First-principles data

Formula  Space group  Method  Remark  Density of electronic states g(E) within roughly 0.4 eV on either side of the Fermi level [states/eV per atom]
MgO8Pt6Zn  Pm-3, #200  LDA (VWN)  doubtful  0.310